According to DFT-r2SCAN, substitutional rhodium on the carbon site in 3C-SiC in F-43m, No. 216 (charge state +1) has an onsite force constant Φ_ii of the rhodium atom along any direction of 23.5 eV/Å².